First-principles data

compound & space group & case & theory & remark & result \\
\hline
tetragonal cesium monouranate(100) surface & I4/mmm & slab thickness = 10.9 Å & optPBE-vdW & doubtful: it includes the strain energy of another functional's geometry & E_surf 0.61 J/m² \\
TaNb3S8 & R3m & - & DFT-LDA & doubtful: it includes the strain energy of another functional's geometry & enthalpy of mixing ΔH_mix from the R3m end members TaS2 and NbS2 0.530 meV/atom \\
cubic CrIrGa2 & Fm-3m & silicon replacing gallium, on 1 of 16 sublattice sites & r2SCAN meta-GGA & - & mean density of states in a window of roughly ±0.4 eV centred on E_F 0.399 states/eV per atom; spin polarization near the Fermi level 55.20 %; net spin magnetic moment per cell 27.25 μ_B; maximum site-projected spin moment 3.434 μ_B \\
trigonal Ag4CuIn & P3m1 & - & r2SCAN meta-GGA & - & volume 17.4 Å3/atom \\
monoclinic Sr2AlGeAs & P21/m & - & OFR2 & doubtful: the gap is so narrow that the bands may be inverted & m_e* 0.41 m0 \\
tetragonal TiIr4Zn2Ga & P4/mmm & neutral titanium-on-iridium antisite, 32-atom supercell, referenced to the pure elements & r2SCAN meta-GGA & - & formation energy E_f 0.74 eV \\
TiTaGe & P31m & neutral Ti vacancy, 27-atom cell & r2SCAN meta-GGA & - & avg. 1NN radial relaxation around the defect (+ outward, − inward) -0.077 Å; largest displacement of a host atom 0.499 Å \\
orthorhombic Mg2Cd3AgCu2 & C222 & - & r2SCAN meta-GGA & - & density ρ 7.438 g/cm³; mean nearest-neighbour distance 2.864 Å; lattice constant a 5.854 Å; unit-cell edge length b 8.097 Å; unit-cell edge length c 5.847 Å; average bond length from Ag to its 12 closest atoms 2.895 Å \\
cubic RhAsTe(001) surface & P213 & slab thickness = 12.3 Å & HSE06 hybrid DFT & - & calculated bandgap 0.57 eV \\
tetragonal CaPd4In2(100) surface & P42/mnm & slab thickness = 3.9 Å & TASK & doubtful & mean density of states in a window of roughly ±0.2 eV centred on E_F 0.324 states/eV per atom \\
tetragonal BaLaTi2O5 & P4/mmm & potassium replacing barium, on 1 of 4 sublattice sites & r²SCAN+D3(BJ)+SOC & - & mean density of states in a window of roughly ±0.4 eV centred on E_F 0.347 states/eV per atom \\
cubic HfCu2In(110) surface & Fm-3m & slab thickness = 4.5 Å & r²SCAN+SOC & - & mean density of states in a window of roughly ±0.2 eV centred on E_F 0.695 states/eV per atom \\
tetragonal MnAlSi(001) surface & P4/nmm & slab thickness = 11.4 Å & DFT (PBEsol) & - & work function Φ 4.67 eV \\
orthorhombic Ca2In8Sn & Cmmm & - & r²SCAN+SOC & - & mean density of states in a window of roughly ±0.4 eV centred on E_F 0.459 states/eV per atom \\
rhombohedral BeHgS2(11-20) surface & R3m & slab thickness = 3.7 Å & DFT (PBEsol) & - & E_surf 0.18 J/m² \\
Sn3Cu2Ag & R-3c & - & r²SCAN-L & - & mean density of states in a window of roughly ±0.4 eV centred on E_F 0.358 states/eV per atom \\